Calculations on Li2Pt3 (space group #212) with r2SCAN meta-GGA yield a G-modulus of 50 GPa and a Young's modulus of 135 GPa.
With r2SCAN meta-GGA, we obtain for Y10Pt5Bi (space group #97) a G-modulus of 23 GPa and a Young's modulus of 63 GPa.
Calculations on CsSc13Hf6S32 (space group #10) with r2SCAN+rVV10 yield a G-modulus of 15 GPa and a Young's modulus of 38 GPa.
With r2SCAN+U, we obtain for AlTi15O32 (space group #69) a G-modulus of 121 GPa and a Young's modulus of 309 GPa.
With r2SCAN meta-GGA, we obtain for LiCa7Mg16F48 (space group #3) a G-modulus of 32 GPa and a Young's modulus of 83 GPa.
With r2SCAN meta-GGA, we obtain for MgHfNb7C6As4 (space group #6) a G-modulus of 63 GPa and a Young's modulus of 166 GPa.
With r2SCAN meta-GGA, we obtain for rock-salt BaS a G-modulus of 26 GPa and a Young's modulus of 65 GPa.
With r2SCAN+rVV10, we obtain for ZrTe (space group #109) a G-modulus of 58 GPa and a Young's modulus of 146 GPa.